Computed values

## SnS [P2_1/m]
vdW-DF3-opt2 results
theoretical largest eigenvalue gap in the neighborhood of the Fermi level: 0.314 eV
theoretical energy gap between occupied and unoccupied states: 0.314 eV
experiment: SnS (Pnma): band gap = 1.08 eV (300 K, optical absorption)

## YTaO4 [I4_1/amd]
r²SCAN results
average electron effective mass: 0.63 mₑ

## (110)-oriented Cu4As surface [I4/m], 12.3 Å thick film
r²SCAN results
⟨dNN⟩: 2.438 Å
geometric slab thickness excluding atomic radii: 11.04 Å
minimum nearest-neighbour distance: 2.335 Å

## Ag2MnSnS4 [I-4], Ga_{Sn} center, site fraction 1/4
GGA-PBEsol results
remark: doubtful
total magnetic moment per cell: 0.004 Bohr magnetons
largest atomic spin magnetic moment: 3.839 Bohr magnetons